First-principles data

At the transition-state theory on rev-vdW-DF2//r²SCAN+rVV10 level, the reaction [C2H3O2]* + Ta(NMe2)5 → NMe2* + [C2H3O2]Ta(NMe2)4* (Ta(NMe2)5 = pentakis(dimethylamido)tantalum) at a full inhibitor layer of acetic acid (bound by AcOH → C2H3O2* + ½ H2; 5.2 per nm²) on clean c-TaN(100), distorted (1.54 nm² cell, gas at 10 Pa) (remark: not checked against measurements; a structure isn't fully relaxed; from a constrained structure, not a true saddle; its electronic state is in doubt; the final products' energy is unknown; the ideal slab's distortion is peculiar to this cell; with estimated vibrations) shows a log₁₀ of the net reaction rate per surface site (s⁻¹) at 150 °C, side reactions ignored of -53.1, a log₁₀ of the net reaction rate per surface site (s⁻¹) at 250 °C, side reactions ignored of -44.1 and a log₁₀ of the net reaction rate per surface site (s⁻¹) at 350 °C, side reactions ignored of -37.9.
According to r²SCAN+rVV10, the reaction Hf(OtBu)4 → Hf(OtBu)3* + OtBu* (Hf(OtBu)4 = tetrakis(tert-butoxo)hafnium) on clean (110) surface of NiAl (0.92 nm² cell) (remark: not checked against measurements) has a reaction energy from the separated reactants to the adsorbed products of -0.89 eV.
At the optB88-vdW//r²SCAN+rVV10 level, the reaction Al(iBu)3 → Al(iBu)2* + iBu* (Al(iBu)3 = triisobutylaluminium) at a full inhibitor layer of aniline (bound by aniline → C6H6N* + ½ H2; 5.4 per nm²), less one molecule per cell, on bare Cu(111) (1.48 nm² cell) (remark: not checked against measurements; a surface atom is drawn up, over an unknown barrier; from a constrained structure, not a true saddle) shows a TS energy relative to separated reactants of 1.29 eV, a surface reaction barrier starting from the adsorbed state of 2.25 eV and a ΔETS = ETS(with inhibitor) − ETS(without inhibitor), best site on each surface of 2.61 eV.
At the HSE06-D3(BJ)//r²SCAN+rVV10 level, the reaction N-H* + HfCl4 → N-HfCl3* + HCl on (2×1)-reconstructed Si(100) with each dimer capped by one NH2 and one H (NH2 groups all on the same side of the row) (1.18 nm² cell) (remark: r2SCAN+rVV10 missed its lab check on barriers) shows a surface reaction barrier starting from the adsorbed state of 1.15 eV and a TS energy relative to separated reactants of -0.86 eV.
At the r²SCAN+rVV10 level, Mo(CO)6 adsorbed on a full inhibitor layer of isopropanol (bound by iPrOH → C3H7O* + ½ H2; 5.0 per nm²) on clean (100) surface of TiN (1.78 nm² cell) (remark: its electronic state is in doubt) shows a shortest distance from the molecule's O to an inhibitor's H of 2.62 angstrom, a Δz of the precursor's Mo from the undisturbed layer's top heavy atom, positive above it of 3.8 angstrom and a net Bader charge on the adsorbed molecule of -0.05 e.
According to transition-state theory on r²SCAN+rVV10, MoO2Cl2 adsorbed on a full inhibitor layer of (dimethylamino)dimethyl(octyl)silane (bound by SiMe2(nOct)(NMe2) + H* → SiC10H23* + C2H7N; 2.8 per nm²) on amorphous SiO2 surface with an OH density of 4.1 nm⁻² (1.45 nm² cell) (remark: not checked against measurements; one patch of a glass that a learned potential made; the slab has a lower form; with estimated vibrations) has an activation energy for molecular desorption from the Arrhenius equation at 400 °C of 0.53 eV, a log10 of the desorption prefactor of the molecularly adsorbed species in s⁻¹ at 400 °C of 16.4, a log10(k_des/s⁻¹) for molecular desorption at 250 °C of 11.3, a log10(k_des/s⁻¹) for molecular desorption at 400 °C of 12.5 and a log10(k_des/s⁻¹) for molecular desorption at 550 °C of 13.2.
According to transition-state theory on r²SCAN+rVV10, tetraisopropoxohafnium adsorbed on a full inhibitor layer of butanethiol (bound by BuSH → C4H9S* + ½ H2; 6.1 per nm²), less one molecule per cell, on clean tungsten (110) surface (1.48 nm² cell) (remark: not checked against measurements; the reference layer relaxed to a lower form; with estimated vibrations) has a log10(k_des/s⁻¹) for molecular desorption at 150 °C of 12.3.
At the rev-vdW-DF2//r²SCAN+rVV10 level, the reaction C6H9* + H2O → hexyne + OH* at a full inhibitor layer of 3-hexyne (bound by hexyne → C6H9* + ½ H2; 3.0 per nm²) on clean platinum (111) surface (1.67 nm² cell) (remark: r2SCAN+rVV10 missed its lab check on layers' densities and losses) shows a surface reaction barrier starting from the adsorbed state of 1.76 eV, a TS energy relative to separated reactants of 1.53 eV, a reaction energy from the separated reactants to the adsorbed products of 0.54 eV, a ΔEr for non-interacting reactants going to non-interacting products of 2.28 eV and an energy cost of desorbing the volatile by-product of 1.74 eV.